a 5-atom Cu cluster on hydroxylated monoclinic HfO2(-111), with 2.3 terminal OH and 2.3 bridging OH per nm² (most stable flat-lying geometry) was studied in r²SCAN+rVV10 (remark: the flat form isn't level), where its shortest Cu-Cu internuclear distance in the cluster equals 2.27 angstrom, its nearest-neighbour distance to surface O equals 1.95 angstrom, its Bader charge transfer from the cluster to the support (positive when the cluster loses electrons) equals 0.22 e, its cluster-projected net spin moment, Hirshfeld scheme equals 0.7 μB and its cluster–substrate binding energy excluding the relaxation of the detached cluster (positive = bound) equals 4.37 eV.